DFT results

Within transition-state theory on optB88-vdW//r2SCAN+rVV10, the reaction Hf(NMe2)4 → HfC8H24N4(H)* (in which the surface's O-H bond parts, with what it took from the surface in brackets; Hf(NMe2)4 = tetrakis(dimethylamido)hafnium) at a full inhibitor layer of butyl(dimethylamino)dimethylsilane (bound by SiMe2(nBu)(NMe2) + H* → SiC6H15* + C2H7N; 2.5 per nm²) on amorphous HfO₂ with 6.7 OH per 100 Å² of surface (1.19 nm² supercell, gas pressure 10 Pa) (remark: not checked against measurements; a product has no bond to the surface, and might desorb; one patch of a glass that a learned potential made; the product can fall back, so it assumes a further step that takes 1 s; with estimated vibrations) is found to have a log10 of the site-normalized net reaction rate in s⁻¹ at 150 °C, with competing channels neglected of -17.8, a log10 of the site-normalized net reaction rate in s⁻¹ at 250 °C, with competing channels neglected of -18.4 and a log10 of the site-normalized net reaction rate in s⁻¹ at 350 °C, with competing channels neglected of -18.7.
The reaction Mo(CO)2(NO)* + H2 → MoH(CO)2(NO)* + H* (with that H on an atom that held the fragment) on methylated amorphous SiO2 (a model of SiOCH), with 2.8 Si-CH3 and 1.4 OH per nm², carrying the product of O-H* + Mo(MeCp)(CO)2(NO) → O-Mo(CO)2(NO)* + MeCpH (1.45 nm² supercell, gas pressure 10 Pa) was studied in transition-state theory on optB88-vdW//r2SCAN+rVV10 (remark: not checked against measurements; one patch of a glass that a learned potential made; the slab may have a lower form; with estimated vibrations), where its base-10 logarithm of the unimolecular rate constant from the adsorbed state in s⁻¹ at 250 °C equals 3.1.